| crystal | case | theory | remark | favored charge state with the Fermi energy at the 4H-SiC VBM [e] | q(EF = EC), 4H-SiC [e] |
|---|---|---|---|---|---|
| C on Si's site near the interface of nitrided SiO2 on the polar faces of 4H-SiC | 0.7 Å into the 4H-SiC from interface 1, the Si face, (0001), of 4H-SiC against nitrided SiO2, at a site bonded to 3 C + 1 N | HISS | one site in one model; shallow levels aren't counted | 1 | -2 |